First-principles data

Calculations on the complex formed by Y on the Hf site and W on the Hf site in monoclinic HfO$_2$ [P2$_1$/c] (charge 0, spin 1/2, about C1 symmetry, nucleus: W with 7 O at 1.92 to 2.22 Å, part of the defect and with the most spin) with DFT-HSE06 yield a net unpaired spin inside the atomic Voronoi polyhedron of 0.757 electrons, a s-projected spin magnetization within the atom's PAW sphere of 0.041 electrons, an integrated p spin density inside the atomic PAW sphere of 0.003 electrons, a N$_d$↑ − N$_d$↓ in the atom's PAW sphere of 0.736 electrons and a f-orbital spin population in the atom's PAW sphere of 0.001 electrons.
With ωB97M-V/SMD//B3LYP-D4, we obtain for the intermediate in the aqueous cleavage of the Si-H bond of Si(OSiH3)(SiH3)2-H (a cluster model of silicon's native oxide) by F⁻ with NH4⁺ (3 further explicit waters, etchant at 1 mol/L, its parts already together, associative path; at this point: adduct) a Wiberg bond index of the Si–H bond to the leaving group of 0.89, a central Si atomic charge (IAO) of 0.74 e, an IAO charge q(H) of the leaving atom of -0.17 e and a Wiberg index of the Si–F bond just formed of 0.34.
With HSE06 on r2SCAN geometries, we obtain for an O atom (bonded to 2 In and 2 Zn; 2.98 Å from the defect) at an O vacancy with one H 2.0 Å away (charge -1; as H on metal; the missing O was bonded to 3 In and 1 Zn; the metals nearest to the vacant site are Zn at 1.5 Å, In at 2.0 Å, In at 2.3 Å, In at 2.8 Å and In at 3.0 Å) in amorphous indium-zinc oxide (1:1 In:Zn) (remark: such values missed their lab check; a learned potential made the glass; it may ionize in a larger cell; metals trap two of the electrons, and in HSE06 such forms are almost never as stable as charge +1) a ¹⁷O quadrupole coupling C_Q (eQV_zz/h) of 2.22 MHz.
Calculations on As on Ga's site next to C on As's site in zinc-blende GaAs [F-43m] (in its lowest form at each charge) with DFT-HSE06 yield a minimum eigenvalue of the elastic dipole tensor P(q = -1), electron chemical potential at the VBM (positive for a defect that expands the host) of -8.3 eV, an intermediate principal component of the defect elastic dipole in charge state -1, Fermi energy at the valence-band maximum, positive for a defect that expands the host of -8.3 eV and a largest elastic dipole eigenvalue at charge -1, Fermi energy at the valence-band maximum (positive if the lattice expands) of -6.5 eV.